According to HSEsol, Ce₂Li₂O₂TeS (Imma, orthorhombic) has a theoretical band gap of 2.16 eV. At the HSE06+D3 level, NbOI₂ (C2/m, monoclinic) shows a V/N of 27.3 A^3/atom. According to r2SCAN meta-GGA, Ti₃AuIn₂ (P4/mmm, tetragonal) ((001)-plane biaxial strain: +1.5%) has a lattice constant a of 3.024 Å, a unit cell dimension c of 12.14 Å, a volumetric mass density of 8.526 g/cm³, a mean nearest-neighbor separation of 2.917 Å, a shortest bond length from In to its first coordination sphere of 3.001 Å and a maximum distance from In to its first-shell neighbors of 3.024 Å. At the HSE06 hybrid DFT level, Mg₄La₂AuAg (Amm2, orthorhombic) (Amm2 ordering, 44% unlike pairs) shows a theoretical band gap of 0.00 eV. According to r2SCAN meta-GGA, Mn₄C (Pm3̄m, cubic) has an electronic DOS in a window of about ±0.2 eV centered on the Fermi energy of 0.734 states/eV per atom, a spin polarisation near the Fermi level of -32.46 %, a C44 of 71.95 GPa and a largest atomic spin magnetic moment of 4.000 μB. According to vdW-DF-cx+SOC, FeRh₃Al₂ (P4/mmm, tetragonal) ((001)-plane biaxial strain: -0.8%) has a net spin moment of 0.67 μB/atom. According to r2SCAN meta-GGA, HfTiFe3Sb2 (P1) (remark: doubtful) has a CBM effective mass of 4.02 m₀. According to SevenNet-0 (machine-learned potential), Mg₄Rh₂PtAu (R3̄m, rhombohedral) has a V/N of 15.9 A^3/atom.